Crystal; Symmetry; Case; Method; Remark; Result; experiment
ordered Bi2S2.5Se0.5; C2/m; -; PBEsol; -; "Hill-averaged shear modulus GH 16.46 GPa; modulus of elasticity (Hill average) 40.95 GPa; Poisson's ratio (Hill) 0.244; polycrystalline P-wave velocity 2.766 km s⁻¹; S-wave velocity of the polycrystalline material 1.610 km s⁻¹"; -
Hf2NbIr9; P-3m1; -; PBEsol; -; E_f -0.7 eV/atom; -
Al3AuY4; P4/mmm; -; PBEsol; -; atomic volume 23 Å³ per atom; -
As2In7P2Sb3; P1; neutral point defect V_{In} (site 6 of 7), 28-atom cell, μi = μi(pure element); MS-B86bl; doubtful: it includes the strain energy of another functional's geometry; E_form 2.5 eV; -
AuPdSn; I4mm; -; PBEsol; -; "mean density of states in a window of roughly ±0.2 eV centred on EF 0.357 states/eV per atom; average electron speed at the Fermi level 9.173 10⁵ m/s; Hill-averaged shear modulus GH 21.68 GPa; modulus of elasticity (Hill average) 61.71 GPa; second-order elastic constant C11 138.8 GPa; second-order elastic constant C12 123.6 GPa"; -
calcite-type iron(III) borate; R-3c; -; PBEsol+SOC; -; "maximum atom-resolved spin moment 3.831 Bohr magnetons; largest orbital moment magnitude on any atom 0.027 Bohr magnetons"; ordered moment = 4.7 μB (for Fe, 77 K)
La2Pd2SiAs; P-6m2; -; PET-OMAD-S (machine-learned potential); -; lowest optical phonon frequency at Γ (imaginary shown as negative) -37.06 cm^-1; -
calcium dioxide; C2/c; -; PBEsol; -; atomic volume 12 Å³ per atom; -
Ru2Co3; -; (001) film, about 13 Å thick ({110} on the underlying cubic axes), with Pd for the outermost Ru; PBEsol; -; "average nearest-neighbour interatomic distance 2.427 Å; thickness d from the bottommost to the topmost atom 11.34 Å; nearest-neighbour separation between a substitutional atom and the host film 2.499 Å"; -
InPd8Sn2; Immm; neutral point defect Pd_{Sn}, 33-atom cell, μi = μi(pure element); SevenNet-l3i5 (machine-learned potential); -; E_form 2.0 eV; -
CrPt2Ni; P4/mmm; Co substituting for Cr, 1 in 8; HSE06; doubtful: the cell isn't fully relaxed; "mean density of states in a window of roughly ±0.4 eV centred on EF 0.444 states/eV per atom; spin polarisation near the Fermi level 17.92 %; cell spin magnetic moment 36.84 Bohr magnetons; maximum atom-resolved spin moment 3.513 Bohr magnetons"; -
SbS2; C2/m; Bi substituting for Sb (site 2 of 2), 1 in 12; SevenNet-0+D3(BJ) (machine-learned potential); -; ΔE_sub -0.3 eV; -
Cs2F4H2Si; C2/m; -; r2SCAN; -; electron effective mass m* 0.75 mₑ; -
Ta4CoSi; I422; -; r2SCAN; -; mean density of states in a window of roughly ±0.2 eV centred on EF 0.852 states/eV per atom; -
AuCuF6 (11-20) surface; R-3; 10.6 Å thin film; LAK; -; electron affinity 8.6 eV; -
S8Ta5; C2/m; two-dimensional (2D) nanosheet, 2 layers thick; LDA; doubtful; mean density of states in a window of roughly ±0.2 eV centred on EF 0.314 states/eV per atom; -
Sc3Zn4Al2; C2/m; -; PBEsol; without LO-TO splitting; maximum zone-center phonon frequency (no LO-TO splitting) 327 cm^-1; -
PrCoGe3; I4mm; (100) surface, 4.2 Å film; SOGGA; doubtful; total magnetic moment per atom 0.3 μ_B/atom; -
F5KMnRb; Pmmm; -; r2SCAN; doubtful; electron effective mass m* 3.67 mₑ; -
Br6GeMn2; C2/m; -; r²SCAN+rVV10; doubtful: differences from other cells or methods may come from unequal k-meshes, smearings or other settings; hole effective mass (harmonic mean over directions) 1.129 mₑ; -
Ca3MgSr; Pm-3m; point defect In_{Mg}, 1/6 substitution; vdW-DF-cx; -; mean density of states in a window of roughly ±0.4 eV centred on EF 1.073 states/eV per atom; -
δ-Sb2Te; -; -; rVV10; -; mean density of states in a window of roughly ±0.4 eV centred on EF 0.181 states/eV per atom; -
In6Se3S5; Cm; -; PBEsol; -; atomic volume 25 Å³ per atom; -
Sc6In2O; Fm-3m; Pb substituting for In, 1 in 8; vdW-DF3-opt1; doubtful: it includes the strain energy of another functional's geometry; ΔE_sub 0.2 eV; -